Simulation summary

Q: What does PET-OMat-S (machine-learned potential) give for IrPtCoAl3 (P4mm)?
A: The ΔHf is -0.82 eV/atom.